DFT results

| crystal | system | method | remark | activation energy relative to the separately adsorbed reactants [eV] |
|---|---|---|---|---|
| CHCHCHCHC* + O* → CHCHCCHC* + OH* on Co(0001) | - | rev-vdW-DF2 | this method missed its lab check | 1.35 |
| reaction Rh(cod)(Cp)* + H* → Rh(cod)* + CpH* on Rh(211) | cod: 1,5-cyclooctadiene | RPBE//rev-vdW-DF2 | the saddle is only one stage's, and another may be higher; a lower path, on which other bonds change too, may exist; DFT didn't follow the whole path | 0.65 |
| BH3* + Cl* → BH2* + HCl* on Mo(321) | - | rev-vdW-DF2 | this method missed its lab check; the barrier may be too low, as DFT didn't follow the whole path | 2.92 |
| CH3CH2OH* + O* → CH3CH2O* + OH* on Ru(0001) | - | RPBE//rev-vdW-DF2 | - | 0.57 |
| reaction IrCp(CO)2* + O* → Ir(cyclo[CCHCHCHCH])(CO)2* + OH* on Ir(111) | - | r2SCAN+rVV10//rev-vdW-DF2 | the same calculation in rev-vdW-DF2 missed its lab check | 1.42 |
| Al(CH3)2* + TaCl5* → Al(CH3)2Cl* + TaCl4* step on the (110) surface of Al3Ta with Al termination | - | RPBE//rev-vdW-DF2 | - | 0.29 |
| OCHNCHO* + O* → OCHNCO* + OH* on Cu(111) | - | RPBE//rev-vdW-DF2 | - | 1.71 |
| the reaction MoI* + H* → Mo* + HI* on Si-terminated tetragonal MoSi2(112) | - | RPBE//rev-vdW-DF2 | - | 2.61 |
| reaction of NH3* with Br* to form NH2* and HBr* on Si-terminated C49-TiSi2(021) (cell with a < c < b) | - | r2SCAN+rVV10//rev-vdW-DF2 | the same calculation in rev-vdW-DF2 missed its lab check | 1.17 |
| the reaction WO(OH)* + H* → WO* + H2O* on Si-terminated tetragonal WSi2(112) | - | r2SCAN+rVV10//rev-vdW-DF2 | the same calculation in rev-vdW-DF2 missed its lab check; the saddle is only one stage's, and another may be higher; DFT didn't follow the whole path | 1.94 |
| the reaction NiCp(NO)* + H* → Ni(NO)* + CpH* on Si-terminated NiSi2(111) | - | r2SCAN+rVV10//rev-vdW-DF2 | the same calculation in rev-vdW-DF2 missed its lab check; a much lower path may exist | 1.87 |
| the reaction Pt(MeCp)* + H* → Pt* + MeCpH* on Pt(111) | MeCpH: 1-methylcyclopentadiene | RPBE//rev-vdW-DF2 | - | 1.96 |